Computed values

| formula | symmetry | case | functional | remark | result |
|---|---|---|---|---|---|
| amorphous InGaZnO4 | - | In atom (bonded to 5 O; 2.71 Å from the defect) at an O vacancy holding two H (charge +2; as one H on metal and a hydroxyl; the missing O was bonded to 2 In, 1 Ga and 1 Zn; nearest metals Ga at 2.0 Å, In at 2.2 Å, Zn at 2.5 Å, In at 2.5 Å and Zn at 3.2 Å) | LAK on r2SCAN geometries | such values missed their lab check, which had only other elements; a learned potential made the glass | quadrupole coupling C_Q of ¹¹⁵In 303 MHz |
| hexagonal BN | - | P at an interstitial site (Pᵢ) | r2SCAN+rVV10 with HSE06 band edges | a lower state may be missing; the host's gap may be too narrow | transition level above valence band (+1/0) 1.92 eV; transition level below conduction band (+1/0) 3.59 eV; transition level above valence band (0/-1) 2.90 eV; transition level below conduction band (0/-1) 2.62 eV; transition level above valence band (-1/-2) 4.95 eV; transition level below conduction band (-1/-2) 0.57 eV |
| unimolecular gas-phase decomposition of NbO(NH₂)₃ to NbO(NH₂)₂ + NH₂ | - | - | PBE0-D3(BJ)//ωB97X-D3(BJ) | not checked against measurements; a structure keeps a stray imaginary mode | bond dissociation energy at 0 K 3.93 eV |
| hexagonal La₂O₃ | - | Se at the O position (SeO), Wyckoff 1a site, coordinated by 6 La and 6 O, mean neighbour distance 2.94 Å | HSE06 | not converged with the cell's size | emission width at 300 K (hole capture at charge -1) 0.59 eV |
| gas-phase reaction Mg(dmae)2 → Mg(dmae) + dmae | - | dmae: 2-dimethylaminoethoxo | ωB97M-V//PBE0-D3(BJ) | not checked against measurements | bond dissociation enthalpy at 298 K 495.2 kJ/mol; Gibbs energy of reaction at 298 K and 1 bar 430 kJ/mol; Gibbs energy of reaction at 500 K and 1 bar 384 kJ/mol; Gibbs energy of reaction at 700 K and 1 bar 337 kJ/mol |
| gaseous PO | - | name: phosphorus monoxide | binary-encounter-Bethe (BEB) theory on Hartree-Fock orbitals with an ωB97M-V threshold | not checked against measurements | total electron-impact ionization cross section at 10 eV 0.176 Å²; total electron-impact ionization cross section at 12 eV 0.389 Å²; total electron-impact ionization cross section at 15 eV 0.739 Å²; total electron-impact ionization cross section at 20 eV 1.68 Å²; total electron-impact ionization cross section at 30 eV 3.09 Å²; total electron-impact ionization cross section at 50 eV 4.23 Å² |
| bare Si(100), with buckled dimers (p(2×2)) | - | surface Si atom (bonded to 3 Si, and to C of the adsorbate; 0.3 Å below the adsorbate-free surface's top heavy atom; one of 2 alike) beside intact adsorbed aniline, coverage 0.85 per nm² | r2SCAN+rVV10 | - | bond length Si-Si 2.38 Å; bond length Si-C (to the adsorbate) 2.00 Å |
| t-HfO₂ (100) slab in vacuum (P42/nmc, 5 cation layers) | - | indices based on a 3.6 × 3.6 × 5.2 Å unit cell, bare surfaces | HSE06 on r2SCAN+rVV10 geometries | this method missed its lab check; the k-mesh can miss a band edge | ionisation energy (from the bulk band edge, mean of both faces) 6.84 eV |
| gas-phase dissociative ionization e⁻ + BBr3(SMe2) → BBr2(SMe2) + Br⁺ + 2 e⁻ | - | - | ωB97M-V//ωB97X-D3(BJ) | not checked against measurements | thermochemical threshold energy at 0 K 15.65 eV |
| α-cristobalite SiO2(101) with 4.9 single silanols per nm² | - | band of the O-H stretch of hydrogen-bonded OH bonded to Si (the lower in wavenumber of 2 such; one mode per cell) at the reacting site after the step O-SiH3* + H2O → O-SiH2(OH)* + H2 (earlier: SiH3(NiPr2) binds at O-H and loses NiPr2 as HNiPr2), 1.6 nm² cell | PBEsol | such values missed their lab check in r2SCAN+rVV10; the product may have lower forms | harmonic wavenumber 3160 cm-1 |
| vapor-phase elimination of atomic H from CHF₂CF₂ to give C₂F₄ | - | parent molecule: 1,1,2,2-tetrafluoroethyl radical | CCSD(T)//ωB97X-D3(BJ) | not checked against measurements | bond dissociation energy at 0 K 2.11 eV |
| gas-phase reaction NbI3 → NbI2 + I | - | - | ωB97M(2)//PBE0-D3(BJ) | not checked against measurements | reaction enthalpy at 298 K 284.9 kJ/mol |
| beta-Ga2O3 | C2/m | As on Ga's site, octahedral Ga site, charge +2, no free-carrier scattering, 1e20 defects/cm³, 300 K, relaxation-time approximation | PBEsol (partly with r2SCAN force constants) + T-matrix and Boltzmann transport | the same calculation in r2SCAN missed its lab check on dopants that give free carriers; the defect's scattering is probably a little low | phonon frequency (below which 50% of the heat is carried) 2.1 THz; phonon mean free path (below which 50% of the heat is carried) 80 nm |
| the transition state of the gas-phase ligand exchange Ru(C2H5)Cp(CO)2 + Al(CH3)2Cl → RuCpCl(CO)2 + Al(C2H5)(CH3)2 | - | singlet path | ωB97X-D3(BJ) | - | magnitude of the imaginary frequency 180 cm-1; total Hirshfeld charge on the first reactant's atoms 0.42 e |
| GaN | - | Zr at the Ga position (ZrGa), defect charge of +1 | r²SCAN | - | on-site force constant of Zr (softest direction) 24.1 eV/Å²; on-site force constant of Zr (intermediate direction) 28.4 eV/Å²; on-site force constant of Zr (stiffest direction) 28.4 eV/Å² |
| Zn | P6₃/mmc | extrinsic-type stacking fault on the (0001) plane | RPBE on r2SCAN geometries | not checked against measurements | fault energy 138 mJ/m² |
| LuIr₃B₂ | P6/mmm | relaxed using the r2SCAN functional | HSE06 + Boltzmann transport with a constant mean free path | the same calculation in r2SCAN missed its lab check; the mean Hall coefficient's sign depends on the scattering that is assumed; so anisotropic that a polycrystal's value can lie far from the mean | apparent carrier density from the size of the mean Hall coefficient at 295 K 7.50 ×10²² cm⁻³; Hall mobility at 295 K per nm of mean free path 0.440 cm²/(V s) |
| Mo2C | Pbcn | Co migration by the vacancy mechanism, on Mo's site, paired with a vacancy of Mo, axes a < c < b | HSE06 on r2SCAN geometries | not checked against measurements; a lower path may be missing; a hybrid on so coarse a k-mesh is unreliable in a metal; activation energies built on it missed their lab check | migration barrier (along [001]) 3.18 eV |
| NO/Al₃Ti(110) (Al-terminated) | - | - | RPBE//rev-vdW-DF2 | the same calculation in rev-vdW-DF2 missed its lab check | adsorption energy (negative if bound) -2.03 eV; formation energy (against NH3(g), H2O(g) and H2(g)) 2.07 eV |
| the gas-phase reaction Mo(OtBu)6 → Mo(OH)(OtBu)5 + Me2C=CH2 | - | - | ωB97M(2)//PBE0-D3(BJ) | not checked against measurements | activation enthalpy at 298 K (one step) 180.6 kJ/mol |
| gas-phase dissociative ionization e⁻ + SnCl3(NEt2) → SnCl2(NEt2) + Cl⁺ + 2 e⁻ | - | - | B2GP-PLYP-D3(BJ)//ωB97X-D3(BJ) | not checked against measurements | thermochemical threshold energy at 0 K 16.14 eV |
| SiIOC(CH3)(CHC(CH3)(O)) adsorbed on Ru/Si-terminated CsCl-type RuSi(110) | - | - | optB88-vdW//rev-vdW-DF2 | the same calculation in rev-vdW-DF2 missed its lab check | formation energy (against CH4(g), H2O(g), SiH4(g), HI(g) and H2(g)) 2.34 eV |
| wurtzite BeO | - | Sb at the Be position (SbBe), [defect] = 1×10²⁰ cm⁻³, q = +1, ignoring scattering from mobile carriers | r2SCAN + T-matrix and Boltzmann transport | this method missed its lab check on dopants that give free carriers; the defect's scattering is probably a little low | mean phonon-defect scattering rate (3 THz) 340 ns⁻¹; mean phonon-defect scattering rate (4 THz) 73 ns⁻¹; mean phonon-defect scattering rate (6 THz) 75 ns⁻¹; mean phonon-defect scattering rate (8 THz) 120 ns⁻¹; mean phonon-defect scattering rate (12 THz) 170 ns⁻¹; mean phonon-defect scattering rate (16 THz) 200 ns⁻¹ |
| α-Al₂O₃ | R-3c | Si–vacancy complex (SiAl–VO), defect charge of -1 | r²SCAN | - | Bader charge of O (mean over 2 atoms 2.0 Å from the defect's centre) -1.67 e; Bader charge of Al (one atom 2.3 Å from the defect's centre) 2.44 e; Bader charge of O (mean over 2 atoms 2.5 Å from the defect's centre) -1.64 e; Bader charge of Al (one atom 2.5 Å from the defect's centre) 2.37 e; Bader charge of Al (one atom 2.8 Å from the defect's centre) 2.49 e; Bader charge of O (one atom 2.9 Å from the defect's centre) -1.70 e |
| OH-terminated amorphous TiO₂ (4.1 OH nm⁻²) | - | reaction EtOH → OEt* + H* (by O-H scission; EtOH = ethanol), A = 1.46 nm² per cell | optB88-vdW//r2SCAN+rVV10 | not checked against measurements; one patch of a glass that a learned potential made | reaction energy (from the separated reactants to the adsorbed products) -0.73 eV |
| gaseous Ti(SH) | - | name: (sulfanyl)titanium | ωB97M-V//ωB97X-D3(BJ) | not a one-electron transition, so may not be a spectrum's first strong band | Ti 3d share of the orbital emptied by vertical ionization 91 %; share of the orbital emptied by vertical ionization that lies outside the free atoms' occupied shells 5 %; root-mean-square radius of the orbital emptied by vertical ionization 1.1 Å |
| Ru(0001) (clean surface) | - | reaction Ru(tmm)(CO)3 → Ru(tmm)(CO)2* + CO* (Ru(tmm)(CO)3 = tricarbonyl(trimethylenemethane)ruthenium) at a full inhibitor layer of benzotriazole (bound by benzotriazole → C6H5N3*; 1.9 per nm²), 1.57 nm² slab cell, gas phase at 10 Pa | transition-state theory on optB88-vdW//r2SCAN+rVV10 | not checked against measurements; from a constrained structure, not a true saddle; the inhibitors move aside, over an unknown barrier; with estimated vibrations | log10 of the reverse rate constant in s⁻¹ (250 °C) 8.0; log10 of the reaction probability per collision (250 °C) 0.0 |
| electron-attachment-induced cleavage of vapor-phase POF₃ into neutral PF₃ and the atomic oxygen anion | - | - | ωB97M-V//ωB97X-D3(BJ) | not checked against measurements | thermochemical threshold energy at 0 K 3.97 eV |
| gas-phase addition Ta((CH3)3CN)(N(CH3)2)3 + SiH4 → TaH(SiH3NC(CH3)3)(N(CH3)2)3 | - | - | transition-state theory with Eckart tunneling on r2SCAN-D4//ωB97X-D3(BJ) | not checked against measurements; may be far slower at low pressure | log10 of the rate constant in cm³ molecule⁻¹ s⁻¹ (100 °C, high-pressure limit) -20.2; log10 of the rate constant in cm³ molecule⁻¹ s⁻¹ (200 °C, high-pressure limit) -18.9; log10 of the rate constant in cm³ molecule⁻¹ s⁻¹ (300 °C, high-pressure limit) -18.0; log10 of the rate constant in cm³ molecule⁻¹ s⁻¹ (400 °C, high-pressure limit) -17.4 |
| HF₂⁻-induced B–O cleavage of the anionic cluster [B(OH)F₂-OSiH₃]⁻ (a borosilicate glass model) in water | - | explicit solvation by 3 extra waters, 1 molar etchant, dissociative channel | ωB97M-V/SMD//B3LYP-D4 | this method missed its lab check; no saddle was found, so a constrained structure stands in for it; continuum solvation is poor at so high a charge | electronic energy of the second transition state relative to the separated reactants (B-F forms) 42.0 kJ/mol |
| the reaction N(CH3)2* + HI* → HN(CH3)2* + I* on W(110) | - | - | rev-vdW-DF2 | this method missed its lab check | activation barrier from the separately adsorbed reactants 0.45 eV |
| CH2CHOH adsorbed on Cu(111) | - | - | rev-vdW-DF2 | this method missed its lab check on binding energies | harmonic free energy of adsorption at 10 Pa (200 °C) 0.70 eV; harmonic free energy of adsorption at 10 Pa (300 °C) 0.93 eV; harmonic free energy of adsorption at 10 Pa (400 °C) 1.16 eV |